Simulation summary

Co in Fm-3m, atomic oxygen adsorbed on the (111) surface, O adsorbed in a threefold fcc hollow at the close-packed B step (triangular microfacet), coordinated to 2 edge and 1 terrace Co, one adsorbate every 7.3 Å along the step, unreconstructed stepped (332) with 11.3 Å wide terraces | RPBE on rescaled PBEsol geometries (remark: not checked against measurements) | E − E(most stable terrace site) -0.27 eV
reaction of TaF4I with HI to form TaF3I2 and HF in the gas phase | r²SCAN-D4//ωB97X-D3(BJ) (remark: the same calculation in ωB97M-V missed its lab check on activation energies; the saddle lies below the separated products) | ΔH‡ (298 K, singlet path, vs. separated reactants) 23.1 kJ mol⁻¹
C in Fd-3m, substitutional O neighboring substitutional Al, charge 0, spin 1/2, about Cs symmetry, nucleus: Al with 1 O at 1.71 Å and 3 C at 1.77 to 1.80 Å, part of the defect, 2.66 Å from the atom with the most spin | DD-PBE0 on HSE06 geometries (remark: the isotropic part lacks core polarization) | isotropic hyperfine parameter a for ²⁷Al -3.06 MHz | ²⁷Al anisotropic hyperfine constant b (A∥ = a + 2b) 1.29 MHz
N vacancy near the interface of SiO2 on Si3N4 (model 2), a-Si3N4 side of interface 1, d = 0.0 Å | TASK (remark: one site in one model; one charge is only metastable; the glass itself may hold the carrier; the defect moves or rebonds away from this site; its rebonding leaves an atom further out short of a bond; the same calculation in HSE06 missed its lab check) | trap energy ET − EV for the +2/+1 transition, with respect to the a-Si3N4 valence band -0.61 eV
lithium interstitial in amorphous Ir45Ta55, inserted into the largest voids, then relaxed, average over sites | RPBE on r²SCAN geometries (remark: not checked against measurements; a learned potential made the glass) | solution energy relative to bulk Li 0.38 eV
CN4Si2 in Aea2, Cr at the Si position | DFT-HSE06 | nearest-neighbour distance dNN of Cr (neighbour: N), charge -2 2.00 Å | off-center displacement of Cr (charge state -2) 0.32 Å
alpha-GaN, P at the N position neighboring Mn at the Ga position, +1 charge state, S = 3/2, symmetry close to Cs | PBEsol on HSE06 geometries | total gallium spin population 0.14 electrons | total manganese spin population 2.68 electrons | total nitrogen spin population 0.23 electrons | total phosphorus spin population -0.06 electrons
surface reaction AlH(CH3)2* → Al(CH3)2* + H* over Al-terminated RuAl(100) with a preadsorbed cyclopentadienyl density of 3.1 per nm², lateral cell area: 1.61 nm² | RPBE//rev-vdW-DF2 (remark: any barrier to entering the layer is left out) | transition-state energy relative to the gas-phase reactant 1.01 eV
HCHO* → HCO* + H* on Ru(0001) precovered with 2.9 tmm nm⁻², 1.02 nm² cell, tmm: trimethylenemethane | harmonic transition-state theory on rev-vdW-DF2 (remark: this method missed its lab check on clean surfaces' barriers; an adsorbed state may be short-lived) | common logarithm of the rate constant of the back reaction in s⁻¹ per site, at 300 °C and unit coverages 9.1
clean (100)-oriented TiN surface, surface Ti atom (bonded to 5 N, and to O of the adsorbate; level with the adsorbate-free surface's top heavy atom; one of 3 alike) beside the adsorbed product of the step Ti(OiPr)4 → Ti(OiPr)3* + OiPr*, surface coverage 0.86 nm⁻² | RPBE ΔSCF on r²SCAN+rVV10 geometries (remark: its lab check passed, but had no case like this; not fully relaxed in its magnetic state; the product may have lower forms) | ΔBE(Ti 2p3/2) vs. the substrate peak 0.20 eV
Zn-Zr co-doped h-BN-like GaN (16.7% Zn, 16.7% Zr of cation sites), constrained to be planar, epitaxially strained to the (0001) plane of the wurtzite phase at -2% biaxial strain, single Ga32Zn8Zr8N48 SQS | r²SCAN+rVV10 (remark: not checked against measurements) | total energy relative to the wurtzite-structure film 460.5 meV per formula unit
β-Si3N4 in P63/m, P on Si's site next to Ti on Si's site, charge 0, spin 1/2, about C1 symmetry, nucleus: Ti with 4 N at 1.91 to 1.98 Å, part of the defect and with the most spin | PBEsol on HSE06 geometries (remark: transition-metal guests' couplings missed their lab check; much of the isotropic part may be the PAW potential's error; the orbital term is left out, and may be large) | isotropic HFCC of titanium-47 20.1 MHz
Ta2C in P-3m1, N trapped at a vacancy of Ta | r²SCAN+rVV10 on rescaled r²SCAN geometries (remark: not checked against measurements) | log10 of the vacancy-to-host-atom ratio at which half of the nitrogen is trapped at 100 °C -17.9 | log10 of the vacancy-to-host-atom ratio at which half of the nitrogen is trapped at 400 °C -10.4 | log10 of the vacancy-to-host-atom ratio at which half of the nitrogen is trapped at 800 °C -6.9
amorphous Ga-Zn oxide (Ga:Zn = 1:5), Zn atom (bonded to 4 O; 2.69 Å from the defect) at interstitial H (charge -1; as a hydroxyl; nearest metals Ga at 2.3 Å, Zn at 2.6 Å, Zn at 2.7 Å, Ga at 2.7 Å and Ga at 3.4 Å) | DFT-r2SCAN (remark: such values missed their lab check; a learned potential made the glass; metals trap two of the electrons, and in HSE06 such forms are almost never as stable as charge +1; the sign means little, as η is near 1) | nuclear quadrupole coupling constant C_Q of ⁶⁷Zn 23.4 MHz | electric-field-gradient (EFG) asymmetry η 0.95
MgO in Fm-3m, Rh at the Mg position, global-minimum configuration found for each charge state | DFT-HSE06 (remark: the supercell may bias an open shell's anisotropy; not checked against measurements) | E_f(strained) − E_f(unstrained) for q = -1 at EF = E_VBM, hydrostatic ΔV/V0 = -1.5% 143 meV | E_f(strained) − E_f(unstrained) for q = -1 at EF = E_VBM, hydrostatic ΔV/V0 = +1.5% -138 meV | change in defect formation energy at -2% biaxial strain in the (001) plane, most favorable orientation, charge state -1, Fermi level at the VBM 220 meV | change in defect formation energy at +2% biaxial strain in the (001) plane, most favorable orientation, charge state -1, Fermi level at the VBM -268 meV | formation energy at -1% strain under [110] uniaxial stress relative to the unstrained crystal, charge state -1, energetically most favourable orientation, Fermi level at the valence band maximum 27 meV | formation energy at +1% strain under [110] uniaxial stress relative to the unstrained crystal, charge state -1, energetically most favourable orientation, Fermi level at the valence band maximum -107 meV
elementary step AlH(CH3)Cl* + * → AlH(CH3)* + Cl* on Ni2Al3(10-11) with Al termination | optB88-vdW//rev-vdW-DF2 (remark: the same calculation in rev-vdW-DF2 missed its lab check; an earlier saddle may be higher) | activation energy (Ea) relative to the adsorbed reactant state 0.28 eV | transition-state energy relative to the gas-phase reactant -2.07 eV
amorphous TiSi2O6 network, reaction Si-O + H2O → Si-OH + H-O of one molecule with one Si-O bond, one scissile bond (1.66 Å, chosen for a low TS), attacked Si center bound to 4 O, leaving-group O to 1 Si and 1 Ti at 142° to the scissile bond | transition-state theory on r²SCAN+rVV10 (remark: not checked against measurements; a learned potential made the glass; other bonds change too; the search is unsure in glasses with a metal; rough, as the saddle's unstable mode wasn't resolved; counted from a lower form of the glass; no tunnelling or back reaction) | log₁₀ k_eff (effective rate per bond in s⁻¹, equilibrium with 1 bar gas, 400 °C) 4.5 | log₁₀ k_eff (effective rate per bond in s⁻¹, equilibrium with 1 bar gas, 900 °C) 4.5
clean NiSi(010) surface (indexed in Pnma with b as the shortest axis), Hf atom (bonded to 4 N) of intact adsorbed Hf(NEtMe)4, surface coverage 0.44 nm⁻² | r²SCAN ΔSCF on r²SCAN+rVV10 geometries (remark: not checked against measurements; the thin slab distorts; the surface is metastable, as it has a lower form; less sure for a transition metal in a compound) | core-level Hf 4f7/2 binding-energy shift (relative to Hf bonded to 4 N in gaseous Hf(NEtMe)4, after adding the adsorbate-free surface's work function) 0.99 eV | initial-state part of the Hf 4f7/2 shift (relative to Hf bonded to 4 N in gaseous Hf(NEtMe)4, after adding the adsorbate-free surface's work function) 3.42 eV | final-state (screening) part of the Hf 4f7/2 shift (relative to Hf bonded to 4 N in gaseous Hf(NEtMe)4, after adding the adsorbate-free surface's work function) -2.43 eV
cubic Y2O3 in Ia-3, Cu on Y's site, charge 0, spin 1, on the Y site with 6 O at a mean 2.28 Å, about S6 symmetry, nucleus: Cu with 6 O at 2.13 Å, part of the defect and with the most spin | PBEsol on HSE06 geometries | N↑ − N↓ in the atom's Voronoi cell 0.850 electrons
Ta(NMe2)5 adsorbed on Ge(100)-(2×1), with one H on each dimer atom, coverage 0.78 per nm², intact | r²SCAN+rVV10 (remark: at best metastable, as a reacted form is lower in r2SCAN+rVV10) | minimum non-bonding separation of adsorbate Ta from surface H 3.00 Å | largest change in Ta-N bond length on adsorption 0.012 Å
a single In adatom on W(211) | r²SCAN+rVV10 (remark: this method missed its lab check on metal adatoms; the program warned about an electronic state; the slab's magnetism may be an artefact) | energy of adsorption from the free atom (negative for stable adsorption) -4.062 eV
In-Ga-O in the amorphous phase (In:Ga at. ratio 1:2), O atom (bonded to 1 In and 2 Ga; to 3 Ga without the defect; 3.82 Å from the defect) at an O vacancy (charge +2; the missing O was bonded to 2 Ga; nearest metals Ga at 1.9 Å, Ga at 2.7 Å, Ga at 2.8 Å, In at 2.8 Å and Ga at 3.1 Å) | DFT-r2SCAN (remark: not checked against measurements; a learned potential made the glass; without the cell's charged background, about 0.2 eV higher per unit of positive charge; with the core hole its sign may differ) | initial-state O 1s binding energy relative to the average for oxygen in the defect-free film 0.16 eV | initial-state oxygen 1s core-electron binding energy minus that of the same atom without the defect -0.06 eV
bare (111)-oriented silver surface, ordered monolayer of the thiol C11H22S (R-SH → RS* + ½ H2, R = undec-10-enyl), packing density 4.63 molecules/nm², 1 per supercell | rev-vdW-DF2 (remark: this kind of calculation missed its lab check; without the metal adatoms that real thiolates bind; such changes were mostly too negative) | work function shift relative to the uncoated surface -0.22 eV
a-In-Ti-O (In:Ti = 5:1) containing an H_i defect, model 4 (155 atoms/cell) | DFT-HSE06 (remark: a learned potential made the glass; not checked against measurements; the RPA puts such levels lower in energy) | (+1/-1) transition level below the conduction band minimum (most stable site for each charge state, hydride only for charge -1) -0.67 eV | +1/-1 transition level depth below the conduction band edge, from the global-minimum site of each charge state -0.49 eV